DFT results

the yttrium scandium nitride Y$_3$Sc$_4$N$_7$ (space group #12) was studied in PET-OMat-S+D3(BJ) (machine-learned potential), where its G$_{VRH}$ equals 137.5 GPa and its E$_{Hill}$ equals 328.5 GPa. Within PET-MAD-S 1.6+D3(BJ) (machine-learned potential), BiSbSe$_2$Te (space group #160) is found to have a G$_{VRH}$ of 19.64 GPa, an E$_{Hill}$ of 49.58 GPa, a C$_{11}$ of 72.27 GPa, a C$_{12}$ of 22.29 GPa, a C$_{13}$ of 22.30 GPa and a C$_{33}$ of 43.42 GPa. AsBiCdSn (space group #160) was studied in PET-OMAD-S (machine-learned potential), where its G$_{VRH}$ equals 11.93 GPa, its E$_{Hill}$ equals 32.42 GPa, its C$_{11}$ equals 73.59 GPa, its C$_{12}$ equals 37.12 GPa, its C$_{13}$ equals 19.56 GPa and its C$_{33}$ equals 54.42 GPa. Within PET-OMat-S (machine-learned potential), InGaNAs (space group P3m1) is found to have a G$_{VRH}$ of 26.63 GPa, an E$_{Hill}$ of 71.16 GPa, a C$_{11}$ of 100.4 GPa, a C$_{12}$ of 57.36 GPa, a C$_{13}$ of 46.23 GPa and a C$_{33}$ of 158.2 GPa. the palladium vanadium silicide PdVSi$_2$ (space group #26) was studied in PET-OMat-S (machine-learned potential), where its G$_{VRH}$ equals 63.04 GPa, its E$_{Hill}$ equals 165.7 GPa, its ν (Hill average) equals 0.314, its polycrystalline P-wave velocity equals 6.155 km/s, its aggregate shear-wave velocity V$_S$ equals 3.204 km/s and its elastic Debye temperature θ$_D$ equals 438.4 K. Within MACE-MPA-0 (machine-learned potential), C$_2$N$_4$Nb$_3$Ti$_3$ (space group #156) is found to have a G$_{VRH}$ of 138.3 GPa, an E$_{Hill}$ of 355.8 GPa, a C$_{11}$ of 461.1 GPa, a C$_{12}$ of 186.7 GPa, a C$_{13}$ of 206.3 GPa and a C$_{33}$ of 386.3 GPa. C$_2$SiZr (space group #186) was studied in PET-OMat-S (machine-learned potential), where its G$_{VRH}$ equals 52.97 GPa, its E$_{Hill}$ equals 142.4 GPa, its C$_{11}$ equals 249.1 GPa, its C$_{12}$ equals 97.72 GPa, its C$_{13}$ equals 90.37 GPa and its C$_{33}$ equals 325.9 GPa. Within SevenNet-l3i5 (machine-learned potential), K$_2$O$_6$SbTa (space group #123) is found to have a G$_{VRH}$ of 112.9 GPa, an E$_{Hill}$ of 274.6 GPa, a ν (Hill average) of 0.216, a polycrystalline P-wave velocity of 7.163 km/s, an aggregate shear-wave velocity V$_S$ of 4.310 km/s and an elastic Debye temperature θ$_D$ of 603.0 K. Within PBE, Al$_2$NP (space group #156) is found to have a G$_{VRH}$ of 56.24 GPa, an E$_{Hill}$ of 144.4 GPa, a C$_{11}$ of 184.0 GPa, a C$_{12}$ of 65.37 GPa, a C$_{13}$ of 70.94 GPa and a C$_{33}$ of 226.3 GPa. Within PET-OMat-S (machine-learned potential), NbNiAl2 (space group I-4m2) is found to have a G$_{VRH}$ of 46.13 GPa, an E$_{Hill}$ of 124.2 GPa, a C$_{11}$ of 186.4 GPa, a C$_{12}$ of 135.9 GPa, a C$_{13}$ of 99.65 GPa and a C$_{33}$ of 177.1 GPa. Within MACE-MPA-0 (machine-learned potential), GeHfO$_4$ (space group #65) is found to have a G$_{VRH}$ of 104.3 GPa, an E$_{Hill}$ of 265.4 GPa, a ν (Hill average) of 0.273, a polycrystalline P-wave velocity of 6.545 km/s, an aggregate shear-wave velocity V$_S$ of 3.659 km/s and an elastic Debye temperature θ$_D$ of 542.0 K. In experiments on Ni (Fm-3m), the shear modulus is 76 GPa (electroformed), the Young's modulus is 207 GPa (bulk), the C11 is 247 GPa (cubic, single crystal, 298 K), the C12 is 147 GPa (fcc, single crystal), the C44 is 124.7 GPa (single crystal, 293 K, adiabatic) and the Poisson's ratio is 0.31 (fcc, 298 K). Within MEAM (force field), fcc Ni is found to have a G$_{VRH}$ of 93.11 GPa, an E$_{Hill}$ of 239.8 GPa, a C$_{11}$ of 261.7 GPa, a C$_{12}$ of 151.1 GPa, a C$_{44}$ of 132.0 GPa and a ν (Hill average) of 0.287. the neodymium iron sulfide NdFeS$_3$ (space group #221) was studied in PET-OMat-S (machine-learned potential), where its G$_{VRH}$ equals 20.53 GPa, its E$_{Hill}$ equals 57.07 GPa, its C$_{11}$ equals 124.8 GPa, its C$_{12}$ equals 66.80 GPa and its C$_{44}$ equals 16.25 GPa. Within PET-OMAD-S (machine-learned potential), the tantalum vanadium nitride TaVN$_2$ (space group #174) is found to have a G$_{VRH}$ of 163.0 GPa, an E$_{Hill}$ of 413.5 GPa, a C$_{11}$ of 484.1 GPa, a C$_{12}$ of 231.9 GPa, a C$_{13}$ of 152.2 GPa and a C$_{33}$ of 640.1 GPa. Within PET-OMat-S (machine-learned potential), the lanthanum hafnium nitride LaHfN$_2$ (space group #123) is found to have a G$_{VRH}$ of 101.6 GPa, an E$_{Hill}$ of 255.5 GPa, a C$_{11}$ of 282.8 GPa, a C$_{12}$ of 138.8 GPa, a C$_{13}$ of 94.45 GPa and a C$_{33}$ of 358.2 GPa. Within PBE, full-Heusler AlFe$_2$V is found to have a G$_{VRH}$ of 138.2 GPa, an E$_{Hill}$ of 342.6 GPa, a C$_{11}$ of 408.8 GPa, a C$_{12}$ of 124.5 GPa, a C$_{44}$ of 135.6 GPa and a ν (Hill average) of 0.240.